Computed values

Task: estimate the HSE06 hybrid DFT result for the Sc_Hf defect in ordered Hf0.5Zr0.5O2 (Pc, #7) (polar orthorhombic phase, Hf and Zr in alternate (001) planes, charge +1, spin 1, about C1 symmetry, nucleus: O with 2 Zr at 2.03 to 2.26 Å and 1 Hf at 2.12 Å, 2.57 Å from the atom with the most spin) (remark: a lower, rearranged state exists).
Answer: ¹⁷O isotropic hyperfine coupling constant -7.17 MHz, anisotropic part b of the ¹⁷O hyperfine interaction (A∥ = a_iso + 2b) -8.02 MHz, ¹⁷O quadrupolar coupling constant CQ 2.08 MHz, EFG asymmetry parameter η 0.80, Voronoi spin population of the atom 0.092 electrons and s-orbital spin population in the atom's PAW sphere 0.002 electrons